Simulation summary

rhombohedral MgPb5Se6 [R32] | LDA | cell volume per atom 32.0 Å3/atom
1T-HfSe2, +4.5% uniaxial strain along [1-100] | LDA | cell volume per atom 23.6 Å3/atom
InAl4PSb4 [I-4], at 0.5 GPa | GGA-PBEsol | cell volume per atom 27.7 Å3/atom
tetragonal Ti4NbMoNi2 [P4/mmm] | SevenNet-l3i5 (machine-learned potential) | cell volume per atom 15.2 Å3/atom